Al4TeSe2S (space group P3m1), neutral S vacancy, 32-atom cell | PBEsol+D3 | calculated widest gap near the Fermi level: 0.317 eV | calculated gap between filled and empty levels: 0.317 eV